{"compound": "gaseous Ru(vtms)(CO)4⁺", "system": "doublet, cation of: tetracarbonyl(vinyltrimethylsilane)ruthenium", "method": "ωB97X-D3(BJ)", "ZPE [eV]": 5.223}
{"compound": "monoclinic HfO2", "space_group": "P21/c", "system": "La on Hf's site, charge +2, spin 3/2, about C1 symmetry, nucleus: O with 1 O at 2.09 Å and 4 Hf at 2.20 to 2.45 Å, 8.04 Å from the atom with the most spin", "method": "r2SCAN on HSE06 geometries", "remark": "a lower, rearranged state exists; in a test radical the isotropic part was over 25% off the all-electron value", "¹⁷O isotropic hyperfine coupling constant [MHz]": -31.0, "anisotropic ¹⁷O hyperfine coupling constant b (A∥ = a + 2b) [MHz]": -23.1}
{"compound": "amorphous ZnSnO3 network", "system": "reaction Zn-O + H2 → Zn-H + H-O of one molecule with one Zn-O bond, at one 2.06 Å bond picked as typical, with the attacked Zn bonded to 5 O, and the leaving O to 2 Sn and 2 Zn at angles of 104°, 109° and 110° to the bond, in the product", "method": "r2SCAN+rVV10", "remark": "a learned potential made the glass; reducing the cations instead may be far more favourable; the attacked bond doesn't fully break", "Bader effective charge of the Zn being attacked [e]": 1.25, "Bader effective charge of the departing O atom [e]": -1.29, "partial charge (Bader) on the attacking H of the molecule [e]": -0.32, "Bader charge q(H) of the transferred atom [e]": 0.64}
{"compound": "(0001)-oriented wurtzite Al0.67Sc0.33N between shorted (110)-oriented molybdenum electrodes", "system": "8 cation planes thick, ordered alloy with zigzag chains of the rarer cation, bcc Mo strained to fit the film, single domain, with Y in place of all the outermost cations at its top interface, at the bottom electrode", "method": "RPBE on r2SCAN+rVV10 geometries", "remark": "the same calculation in r2SCAN+rVV10 missed its lab check; an interface reacted; carriers spilled into the film in r2SCAN+rVV10, so barriers and fields reflect a pinned band edge, not the interface; includes any change in the interface's bonding", "change in electron Schottky barrier height on polarization reversal (P away from minus toward the electrode) [eV]": -0.52}